formula  symmetry  method  result
PdNiSc3  P2_1/m  r2SCAN meta-GGA  average QTAIM charge of Sc 1.42 e; average QTAIM charge of Ni -1.65 e; average QTAIM charge of Pd -2.61 e
RhInGa  P-62m  r2SCAN meta-GGA  average QTAIM charge of Rh -0.95 e; average QTAIM charge of In 0.59 e; average QTAIM charge of Ga 0.36 e
NaAgCu2Cl4  I-42m  r2SCAN meta-GGA  average QTAIM charge of Na 0.88 e; average QTAIM charge of Ag 0.56 e; average QTAIM charge of Cu 0.65 e; average QTAIM charge of Cl -0.68 e
Sn2InSr  P4/mmm  r2SCAN meta-GGA  average QTAIM charge of Sr 1.33 e; average QTAIM charge of In 0.02 e; average QTAIM charge of Sn -0.67 e
RuPdF5  P-1  r2SCAN meta-GGA  average QTAIM charge of Pd 1.16 e; average QTAIM charge of Ru 1.99 e; average QTAIM charge of F -0.63 e
Al3Th  P6_3/mmc  r2SCAN meta-GGA  average QTAIM charge of Th 1.27 e; average QTAIM charge of Al -0.42 e
Ru2MgO6  P4_2/mnm  r2SCAN meta-GGA  average QTAIM charge of Mg 1.77 e; average QTAIM charge of Ru 2.17 e; average QTAIM charge of O -1.02 e
InPtPdY  P-3m1  r2SCAN meta-GGA  average QTAIM charge of Y 1.80 e; average QTAIM charge of Pd -0.91 e; average QTAIM charge of Pt -1.36 e; average QTAIM charge of In 0.46 e
WPd12Sn3  P4/mmm  r2SCAN meta-GGA  average QTAIM charge of W 1.12 e; average QTAIM charge of Pd -0.30 e; average QTAIM charge of Sn 0.83 e
YCo5P3  Cmcm  r2SCAN meta-GGA  average QTAIM charge of Y 1.79 e; average QTAIM charge of Co 0.06 e; average QTAIM charge of P -0.69 e
Cr6ErGe6  Amm2  r2SCAN meta-GGA  average QTAIM charge of Er 1.57 e; average QTAIM charge of Cr 0.50 e; average QTAIM charge of Ge -0.76 e
Ti2RhPd2  Cmcm  r2SCAN meta-GGA  average QTAIM charge of Ti 1.53 e; average QTAIM charge of Rh -1.35 e; average QTAIM charge of Pd -0.86 e